MgAu<sub>5</sub>Al (space group P4/mmm), In<sub>Au</sub> (12-fold site), 1 out of 20 by mBEEF (remark: doubtful: it includes the strain energy of another functional's geometry) => substitution energy 0.23 eV
FeTa<sub>2</sub>O<sub>6</sub> (space group C2/m) by PBEsol+DMFT => largest lasting moment of a d shell in the paramagnet 3.862 μB, largest instantaneous moment of a d shell 3.883 μB
TiMo<sub>2</sub>RuN<sub>4</sub> (space group P-3m1), (11-20)-oriented surface, 7.1 Å slab by PBEsol => work function 4.14 eV
MoSeTe (space group P6<sub>3</sub>mc), Sb<sub>Te</sub>, with 25% antimony by PBEsol => computed gap between filled and empty levels 0.000 eV
CaLa<sub>2</sub>Ag<sub>2</sub>Al<sub>7</sub> (space group R3m) by HSE06 => density of states within about 0.4 eV of the Fermi level 0.338 states/eV per atom
HfZrSn (space group Pnma), (001)-oriented surface, 13.6 Å slab by HISS+SOC => density of states within about 0.2 eV of the Fermi level 0.592 states/eV per atom
Rh<sub>3</sub>Al (space group P4/mbm), V<sub>Rh</sub><sup>0</sup> (13-fold site), 32-atom simulation cell, Al-rich chemical potentials by MACE-MPA-0 (machine-learned potential) => formation energy 1.00 eV
Nb<sub>2</sub>C (space group P-3m1), (10-10)-oriented surface, 13.5 Å slab by PBEsol => density of states within about 0.2 eV of the Fermi level 0.658 states/eV per atom
HfSTe, Br<sub>S</sub> in a sheet, with 12.5% bromine by LDA => work function 4.89 eV
BaSc<sub>2</sub>Te<sub>4</sub> (space group Cmcm), Cd<sub>Sc</sub>, 1 out of 8 by PBEsol => computed widest gap near the Fermi level 0.228 eV
Hf2Co3Ge (space group P63/mmc) by PBEsol => lowest optical phonon at the zone centre (negative if imaginary) 54.26 cm⁻¹
Y2ScAlO6 (space group R-3), Pb substituting for Sc, 1 in 4 by r2SCAN => net spin moment of the cell 1 μB, largest spin moment on one atom 0.268 μB